ZrSc7B24O48 (space group P1, No. 1) by r²SCAN → rigidity modulus 26 GPa, modulus of elasticity 65 GPa
InCrO3 (space group Pnma) by r2SCAN+rVV10 → rigidity modulus 100 GPa, modulus of elasticity 261 GPa
Ni7MgLi6O16 (space group P-1, No. 2) by r²SCAN → rigidity modulus 65 GPa, modulus of elasticity 165 GPa
Sc3SiSe2 (space group C2/c, No. 15) by r2SCAN+rVV10 → rigidity modulus 59 GPa, modulus of elasticity 143 GPa
TiVCu (space group P4/nmm) by r²SCAN → rigidity modulus 62 GPa, modulus of elasticity 160 GPa
Cr8Cu7SbO32 (space group P-1, No. 2) by r2SCAN+U → rigidity modulus 32 GPa, modulus of elasticity 81 GPa
Cu2Sc5 (space group I4/mmm, No. 139) by r²SCAN → rigidity modulus 38 GPa, modulus of elasticity 97 GPa
Ca23PdHf4O32 (space group Cmmm) by r²SCAN → rigidity modulus 73 GPa, modulus of elasticity 179 GPa